{"compound": "amorphous Sb5Te56Se39", "method": "r2SCAN with HSE06's shift", "remark": "a learned potential made the glass", "real part of the refractive index at 1550 nm": 4.376}
{"compound": "melt-quenched amorphous As11Sb42Se47 (at.%)", "method": "r2SCAN with HSE06's shift", "remark": "a learned potential made the glass", "real part of the refractive index at 1550 nm": 3.703}
{"compound": "melt-quenched amorphous Te90As10", "method": "r2SCAN with HSE06's shift", "remark": "a learned potential made the glass", "real part of the refractive index at 1550 nm": 4.922}
{"compound": "melt-quenched amorphous Se60Ge30P10", "method": "r2SCAN with HSE06's shift", "remark": "a learned potential made the glass", "real part of the refractive index at 1550 nm": 2.592}